Calculated properties

Within PBEsol, ScCdGa in P-6m2 is found to have a heat of formation of -0.4 eV/atom.

Within HSE06, CuPt-ordered InGaP2 in R3m (remark: doubtful: it includes the strain energy of another functional's geometry) is found to have a heat of formation of -0.4 eV/atom.

Within LDA, Y4MgZn in P4/mmm is found to have a heat of formation of -0.1 eV/atom.

Within PET-MAD-S 1.6 (machine-learned potential), CsIF2 in P63/mmc is found to have a heat of formation of -2.1 eV/atom.